DFT results

Calculations on an In atom (neighbours O at 2.05, 2.09, 2.10, 2.20 and 2.23 Å; nearest metal Ga at 3.07 Å; 3.52 Å from the defect) at interstitial H (charge 0; as H on metal; nearest metals Zn at 1.7 Å, Zn at 1.7 Å, Ga at 3.0 Å, Zn at 3.3 Å and In at 3.4 Å) in low-density non-crystalline InGaZnO₄ (mass density 5.53 g/cm³) with HSE06 on r2SCAN geometries (remark: a learned potential made the glass; the structure isn't a minimum in HSE06; this form is never the stable one in HSE06) yield a net s spin on the atom (in its PAW sphere) of -0.001 electrons, a net p spin on the atom (in its PAW sphere) of -0.001 electrons and a net d spin on the atom (in its PAW sphere) of 0.000 electrons.
With HSE06 on r2SCAN geometries, we obtain for an O atom (neighbours Ga at 1.84 Å (which has 4 O), Ga at 1.92 Å (4 O), Zn at 2.02 Å (4 O); 2.56 Å from the defect) at interstitial H (charge 0; as H on metal; nearest metals Zn at 1.7 Å, Ga at 2.5 Å, Ga at 2.8 Å, Ga at 2.9 Å and In at 2.9 Å) in amorphous In-Ga-Zn-O (In:Ga:Zn = 1:2:1) (remark: a learned potential made the glass; this form is never the stable one in HSE06) a net s spin on the atom (in its PAW sphere) of 0.003 electrons and a net p spin on the atom (in its PAW sphere) of 0.051 electrons.
Calculations on a Zn atom (neighbours O at 1.95, 1.98, 2.08 and 2.18 Å; H at 1.73 Å; nearest metal Zn at 3.06 Å; 1.73 Å from the defect) at interstitial H (charge 0; as H on metal; nearest metals Zn at 1.7 Å, Zn at 2.0 Å, Zn at 3.0 Å, Zn at 3.2 Å and In at 3.3 Å) in amorphous In-Ga-Zn-O (In:Ga:Zn = 1:1:4) with r²SCAN (remark: a learned potential made the glass; the structure isn't a minimum in HSE06; this form is never the stable one in HSE06) yield a net s spin on the atom (in its PAW sphere) of -0.014 electrons, a net p spin on the atom (in its PAW sphere) of 0.012 electrons and a net d spin on the atom (in its PAW sphere) of 0.082 electrons.
With LAK on r2SCAN geometries, we obtain for an In atom (neighbours O at 2.10, 2.14, 2.15, 2.18 and 2.19 Å; nearest metal Ga at 3.01 Å; 2.41 Å from the defect) at an O vacancy (charge +1; the missing O was bonded to 3 In and 1 Ga; nearest metals Ga at 1.8 Å, In at 2.4 Å, In at 2.5 Å, In at 2.6 Å and Zn at 3.0 Å) in amorphous In-Ga-Zn-O (In:Ga:Zn = 1:3:2) (remark: a learned potential made the glass; this form is never the stable one in HSE06) a net s spin on the atom (in its PAW sphere) of 0.007 electrons, a net p spin on the atom (in its PAW sphere) of 0.005 electrons and a net d spin on the atom (in its PAW sphere) of 0.003 electrons.
With HSE06 on r2SCAN geometries, we obtain for an O atom (neighbours Ga at 1.87 Å (which has 3 O), Ga at 1.96 Å (5 O), Zn at 2.19 Å (4 O), In at 2.32 Å (6 O); 4.8 Å from the defect) at an O vacancy holding one H (charge 0; as H on metal; the missing O was bonded to 1 Ga and 3 Zn; nearest metals Ga at 1.8 Å, Zn at 1.9 Å, Zn at 2.2 Å, Zn at 2.7 Å and Zn at 3.3 Å) in amorphous In-Ga-Zn oxide (In:Ga:Zn = 1:3:6) (remark: a learned potential made the glass; this form is never the stable one in HSE06) a net s spin on the atom (in its PAW sphere) of 0.005 electrons and a net p spin on the atom (in its PAW sphere) of 0.049 electrons.
With HSE06 on r2SCAN geometries, we obtain for an O atom (neighbours Zn at 1.95 Å (which has 4 O), Zn at 2.06 Å (4 O), In at 2.14 Å (4 O), In at 2.24 Å (6 O); 2.94 Å from the defect) at an O vacancy (charge +1; the missing O was bonded to 2 In and 1 Ga; nearest metals Ga at 1.6 Å, In at 2.0 Å, Zn at 3.2 Å, Zn at 3.3 Å and In at 3.3 Å) in amorphous In-Ga-Zn-O (In:Ga:Zn = 5:1:6) (remark: a learned potential made the glass; this form is never the stable one in HSE06) a net s spin on the atom (in its PAW sphere) of 0.003 electrons and a net p spin on the atom (in its PAW sphere) of 0.055 electrons.
With LAK on r2SCAN geometries, we obtain for a Zn atom (neighbours O at 1.92, 1.92 and 2.00 Å; nearest metal Ga at 2.88 Å; 2.09 Å from the defect) at an O vacancy (charge +1; the missing O was bonded to 1 In and 2 Zn; nearest metals In at 2.0 Å, Zn at 2.1 Å, Zn at 2.2 Å, In at 3.3 Å and Ga at 3.5 Å) in amorphous In-Ga-Zn oxide (In:Ga:Zn = 3:1:2) (remark: a learned potential made the glass; this form is never the stable one in HSE06) a net s spin on the atom (in its PAW sphere) of 0.013 electrons, a net p spin on the atom (in its PAW sphere) of 0.023 electrons and a net d spin on the atom (in its PAW sphere) of 0.011 electrons.
Calculations on an H atom (neighbours Ga at 1.54 Å (which has 3 O), Ga at 1.93 Å (4 O); nearest O at 2.38 and 2.50 Å) at an O vacancy holding one H (charge 0; as H on metal; the missing O was bonded to 3 Ga; nearest metals Ga at 1.4 Å, Ga at 1.8 Å, Ga at 2.6 Å, Ga at 3.4 Å and Ga at 3.5 Å) in a-Ga₂O₃ with LAK on r2SCAN geometries (remark: a learned potential made the glass; this form is never the stable one in HSE06) yield a net s spin on the atom (in its PAW sphere) of 0.001 electrons.
With HSE06 on r2SCAN geometries, we obtain for an In atom (neighbours O at 2.12, 2.18, 2.22, 2.25 and 2.30 Å; nearest metal Zn at 2.88 Å; 1.95 Å from the defect) with the most spin in its sphere at an O vacancy (charge +1; the missing O was bonded to 1 In and 2 Zn; nearest metals Zn at 1.8 Å, In at 2.0 Å, Zn at 2.3 Å, In at 3.1 Å and In at 3.6 Å) in amorphous ternary oxide containing indium and zinc in a mole ratio of 5 to 1 (remark: a learned potential made the glass; it may ionize in a larger cell; this form is never the stable one in HSE06) a net s spin on the atom (in its PAW sphere) of 0.085 electrons, a net p spin on the atom (in its PAW sphere) of 0.065 electrons and a net d spin on the atom (in its PAW sphere) of 0.011 electrons.
With HSE06 on r2SCAN geometries, we obtain for a Zn atom (neighbours O at 1.88, 1.90, 2.05 and 2.23 Å; nearest metal Zn at 3.01 Å; 3.4 Å from the defect) at an O vacancy holding one H (charge 0; as H on metal; the missing O was bonded to 2 Ga and 1 Zn; nearest metals Zn at 1.8 Å, Ga at 1.9 Å, Zn at 2.5 Å, Ga at 2.8 Å and Ga at 3.3 Å) in amorphous Ga-Zn oxide (Ga:Zn = 1:1) (remark: a learned potential made the glass; this form is never the stable one in HSE06) a net s spin on the atom (in its PAW sphere) of 0.002 electrons, a net p spin on the atom (in its PAW sphere) of 0.001 electrons and a net d spin on the atom (in its PAW sphere) of 0.001 electrons.
With LAK on r2SCAN geometries, we obtain for an O atom (neighbours Zn at 1.91 Å (which has 3 O), Zn at 1.92 Å (5 O), Zn at 1.96 Å (5 O), Zn at 2.36 Å (4 O); 2.6 Å from the defect) at interstitial H (charge 0; as H on metal; nearest metals Zn at 1.7 Å, Zn at 1.8 Å, Zn at 2.1 Å, Zn at 3.5 Å and Ga at 3.5 Å) in amorphous In-Ga-Zn-O (In:Ga:Zn = 2:1:3) (remark: a learned potential made the glass; the structure isn't a minimum in HSE06; this form is never the stable one in HSE06) a net s spin on the atom (in its PAW sphere) of 0.003 electrons and a net p spin on the atom (in its PAW sphere) of 0.108 electrons.
With LAK on r2SCAN geometries, we obtain for an O atom (neighbours Ga at 1.92 Å (which has 5 O), In at 2.22 Å (6 O), In at 2.32 Å (6 O), In at 2.39 Å (5 O); 2.55 Å from the defect) at interstitial H (charge 0; as H on metal; nearest metals Ga at 1.9 Å, Zn at 2.6 Å, Ga at 2.7 Å, Ga at 2.8 Å and In at 2.9 Å) in amorphous In-Ga-Zn-O (In:Ga:Zn = 2:1:1) (remark: a learned potential made the glass; this form is never the stable one in HSE06) a net s spin on the atom (in its PAW sphere) of 0.001 electrons and a net p spin on the atom (in its PAW sphere) of 0.033 electrons.
Calculations on an In atom (neighbours O at 2.07, 2.08, 2.12, 2.20 and 2.31 Å; nearest metal Zn at 2.89 Å; 4.87 Å from the defect) at an O vacancy (charge +1; the missing O was bonded to 1 In and 2 Ga; nearest metals Ga at 1.7 Å, In at 2.2 Å, Ga at 2.7 Å, In at 3.4 Å and Ga at 3.4 Å) in amorphous In-Ga-Zn-O (In:Ga:Zn = 1:4:1) with LAK on r2SCAN geometries (remark: a learned potential made the glass; this form is never the stable one in HSE06) yield a net s spin on the atom (in its PAW sphere) of 0.002 electrons, a net p spin on the atom (in its PAW sphere) of 0.000 electrons and a net d spin on the atom (in its PAW sphere) of 0.000 electrons.
With r²SCAN, we obtain for a Zn atom (neighbours O at 1.94, 1.95, 2.09 and 2.26 Å; nearest metal Zn at 2.78 Å; 2.32 Å from the defect) at an O vacancy (charge +1; the missing O was bonded to 4 Zn; nearest metals Zn at 1.8 Å, Zn at 2.3 Å, Zn at 2.5 Å, Zn at 2.7 Å and Zn at 3.1 Å) in amorphous ternary oxide containing gallium and zinc in a mole ratio of 1 to 5 (remark: a learned potential made the glass; it may ionize in a larger cell; this form is never the stable one in HSE06) a net s spin on the atom (in its PAW sphere) of 0.003 electrons, a net p spin on the atom (in its PAW sphere) of 0.004 electrons and a net d spin on the atom (in its PAW sphere) of 0.005 electrons.
With LAK on r2SCAN geometries, we obtain for an In atom (neighbours O at 2.11, 2.13, 2.15, 2.18 and 2.19 Å; nearest metal In at 3.01 Å; 2.7 Å from the defect) at an O vacancy (charge +1; the missing O was bonded to 3 In; nearest metals In at 1.8 Å, In at 2.3 Å, In at 2.7 Å, In at 3.8 Å and In at 3.9 Å) in amorphous In-Ga-Zn-O (In:Ga:Zn = 4:1:1) (remark: a learned potential made the glass; it may ionize in a larger cell; this form is never the stable one in HSE06) a net s spin on the atom (in its PAW sphere) of 0.006 electrons, a net p spin on the atom (in its PAW sphere) of 0.004 electrons and a net d spin on the atom (in its PAW sphere) of 0.003 electrons.
With r²SCAN, we obtain for an In atom (neighbours O at 2.11, 2.12, 2.17, 2.24 and 2.31 Å; nearest metal In at 3.27 Å; 2.46 Å from the defect) at an O vacancy (charge +1; the missing O was bonded to 2 In and 2 Zn; nearest metals Zn at 1.9 Å, In at 2.0 Å, In at 2.5 Å, Zn at 3.0 Å and Ga at 3.4 Å) in amorphous In-Ga-Zn-O (In:Ga:Zn = 1:1:2) (remark: a learned potential made the glass; this form is never the stable one in HSE06) a net s spin on the atom (in its PAW sphere) of 0.005 electrons, a net p spin on the atom (in its PAW sphere) of 0.005 electrons and a net d spin on the atom (in its PAW sphere) of 0.003 electrons.
With r²SCAN, we obtain for an O atom (neighbours Ga at 1.82 Å (which has 4 O), Ga at 2.04 Å (4 O), Ga at 2.05 Å (4 O); 1.6 Å from the defect) at an O vacancy (charge +1; the missing O was bonded to 3 Ga; nearest metals Ga at 1.5 Å, Ga at 1.9 Å, Ga at 2.1 Å, Ga at 3.2 Å and Ga at 3.5 Å) in amorphous ternary oxide containing indium and gallium in a mole ratio of 1 to 5 (remark: a learned potential made the glass; this form is never the stable one in HSE06) a net s spin on the atom (in its PAW sphere) of 0.015 electrons and a net p spin on the atom (in its PAW sphere) of 0.076 electrons.
Calculations on an O atom (neighbours Ga at 1.88 Å (which has 4 O), Ga at 1.88 Å (3 O), In at 2.13 Å (6 O); 2.85 Å from the defect) at an O vacancy (charge +1; the missing O was bonded to 2 In and 1 Ga; nearest metals Ga at 1.8 Å, In at 2.1 Å, In at 2.7 Å, In at 2.9 Å and In at 3.7 Å) in amorphous ternary oxide containing indium and gallium in a mole ratio of 3 to 1 with HSE06 on r2SCAN geometries (remark: a learned potential made the glass; this form is never the stable one in HSE06) yield a net s spin on the atom (in its PAW sphere) of 0.008 electrons and a net p spin on the atom (in its PAW sphere) of 0.060 electrons.
With HSE06 on r2SCAN geometries, we obtain for a Zn atom (neighbours O at 1.94, 1.95, 2.01 and 2.09 Å; nearest metal Zn at 2.85 Å; 4.9 Å from the defect) at an O vacancy (charge +1; the missing O was bonded to 1 Ga and 2 Zn; nearest metals Ga at 1.9 Å, Zn at 2.2 Å, Zn at 2.3 Å, Zn at 3.3 Å and Zn at 3.4 Å) in amorphous Ga-Zn oxide (Ga:Zn = 1:2) (remark: a learned potential made the glass; this form is never the stable one in HSE06) a net s spin on the atom (in its PAW sphere) of 0.003 electrons, a net p spin on the atom (in its PAW sphere) of 0.003 electrons and a net d spin on the atom (in its PAW sphere) of 0.001 electrons.
With HSE06 on r2SCAN geometries, we obtain for an O atom (neighbours In at 2.09 Å (which has 3 O), In at 2.12 Å (6 O), In at 2.14 Å (5 O); 2.69 Å from the defect) at an O vacancy (charge +1; the missing O was bonded to 3 In; nearest metals In at 1.9 Å, In at 2.1 Å, In at 2.3 Å, In at 3.4 Å and In at 3.4 Å) in amorphous ternary oxide containing indium and gallium in a mole ratio of 2 to 1 (remark: a learned potential made the glass; this form is never the stable one in HSE06) a net s spin on the atom (in its PAW sphere) of 0.007 electrons and a net p spin on the atom (in its PAW sphere) of 0.044 electrons.
Calculations on a Ga atom (neighbours O at 1.83, 1.85 and 1.93 Å; nearest metal Ga at 2.89 Å; 1.81 Å from the defect) with the most spin in its sphere at an O vacancy holding one H (charge 0; as H on metal; the missing O was bonded to 1 In and 2 Ga; nearest metals Ga at 1.8 Å, Ga at 1.9 Å, In at 2.2 Å, Ga at 3.5 Å and Ga at 3.8 Å) in amorphous In-Ga-Zn-O (In:Ga:Zn = 2:3:1) with HSE06 on r2SCAN geometries (remark: a learned potential made the glass; this form is never the stable one in HSE06) yield a net s spin on the atom (in its PAW sphere) of 0.078 electrons, a net p spin on the atom (in its PAW sphere) of 0.091 electrons and a net d spin on the atom (in its PAW sphere) of 0.011 electrons.
Calculations on a Ga atom (neighbours O at 1.82, 1.84, 1.87 and 1.88 Å; nearest metal Ga at 3.08 Å; 4.63 Å from the defect) at an O vacancy (charge +1; the missing O was bonded to 3 Ga; nearest metals Ga at 1.8 Å, Ga at 2.1 Å, Ga at 2.6 Å, Ga at 3.1 Å and Ga at 3.1 Å) in amorphous ternary oxide containing gallium and zinc in a mole ratio of 5 to 1 with HSE06 on r2SCAN geometries (remark: a learned potential made the glass; this form is never the stable one in HSE06) yield a net s spin on the atom (in its PAW sphere) of 0.004 electrons, a net p spin on the atom (in its PAW sphere) of 0.003 electrons and a net d spin on the atom (in its PAW sphere) of 0.000 electrons.
Calculations on a Zn atom (neighbours O at 2.00, 2.02, 2.03 and 2.07 Å; H at 1.69 Å; nearest metal In at 3.03 Å; 1.69 Å from the defect) at interstitial H (charge 0; as H on metal; nearest metals Zn at 1.7 Å, Zn at 1.8 Å, Zn at 2.9 Å, In at 3.1 Å and Zn at 3.2 Å) in amorphous In-Zn oxide (In:Zn = 1:2) with r²SCAN (remark: a learned potential made the glass; this form is never the stable one in HSE06) yield a net s spin on the atom (in its PAW sphere) of -0.009 electrons, a net p spin on the atom (in its PAW sphere) of 0.008 electrons and a net d spin on the atom (in its PAW sphere) of 0.084 electrons.
Calculations on an O atom (neighbours In at 2.09 Å (which has 4 O), In at 2.21 Å (6 O), In at 2.26 Å (6 O), In at 2.27 Å (4 O); 2.47 Å from the defect) at an O vacancy (charge +1; the missing O was bonded to 2 In and 2 Zn; nearest metals Zn at 1.7 Å, In at 2.1 Å, Zn at 2.3 Å, In at 2.4 Å and In at 3.8 Å) in amorphous In-Ga-Zn-O (In:Ga:Zn = 3:1:1) with HSE06 on r2SCAN geometries (remark: a learned potential made the glass; it may ionize in a larger cell; this form is never the stable one in HSE06) yield a net s spin on the atom (in its PAW sphere) of 0.010 electrons and a net p spin on the atom (in its PAW sphere) of 0.064 electrons.
Calculations on an O atom (neighbours Zn at 1.93 Å (which has 4 O), Zn at 2.02 Å (4 O), Zn at 2.04 Å (4 O), Zn at 2.20 Å (4 O); H at 2.30 Å; 2.3 Å from the defect) with the most spin in its sphere at an O vacancy holding two H (charge +1; as two H on metals; the missing O was bonded to 4 Zn; nearest metals Zn at 1.7 Å, Zn at 2.0 Å, Zn at 2.5 Å, Zn at 3.2 Å and Zn at 3.5 Å) in amorphous In-Zn oxide (In:Zn = 1:3) with r²SCAN (remark: a learned potential made the glass; the structure isn't a minimum in HSE06; this form is never the stable one in HSE06) yield a net s spin on the atom (in its PAW sphere) of 0.005 electrons and a net p spin on the atom (in its PAW sphere) of 0.182 electrons.